DFT results

Crystal; Symmetry; System; Theory; Seebeck coefficient at 900 K (doping 1e+18 per cm³) [μV/K]; Seebeck coefficient at 900 K (doping 1e+19 per cm³) [μV/K]; Seebeck coefficient at 900 K (doping 1e+20 per cm³) [μV/K]; Seebeck coefficient at 900 K (doping 1e+21 per cm³) [μV/K]
Br6 Te1 Tl2; P4/mnc; electrons in the conduction band; r2SCAN + SOC; -674; -476; -282; -103